Calculated properties

1. O vacancy near the interface of a SiO₂ layer on the polar faces of Al₀.₂₅Ga₀.₇₅N, 4.1 Å into amorphous SiO₂ from interface 2 (N face, (0001̄), of Al₀.₂₅Ga₀.₇₅N), site bonded to 2 Si: r2SCAN (remark: one site in one model; the same calculation in HSE06 missed its lab check) +2/0 CTL relative to the Al₀.₂₅Ga₀.₇₅N VBM 0.53 eV
2. an N dangling bond (backed by two Ga and one Al) with added F near the interface of Si3N4 on the polar faces of Al0.25Ga0.75N, 1.1 Å into the Al0.25Ga0.75N from interface 2, the N face, (000-1), of Al0.25Ga0.75N against Si3N4: TASK (remark: one site in one model; a metastable level in HSE06; a lower structure may be missing; a nearby site is lower; a lower state of another sort isn't counted; involves a charge at which the stack's own anions bond to each other; the carrier is trapped on other atoms nearby; the same calculation in HSE06 missed its lab check) +4/+3 CTL relative to the Al₀.₂₅Ga₀.₇₅N VBM 1.98 eV